Calculated properties

ZnMgRbBr5 (C2/c) by r²SCAN+rVV10 => electron band mass 0.35 m₀
NiSeO2 (C2) by r²SCAN+U+rVV10 => electron effective mass at 4° from the normal to the bc plane 1.2 m₀, me* at 4° from c 1.5 m₀, electron mass parallel to the b-axis 4.7 m₀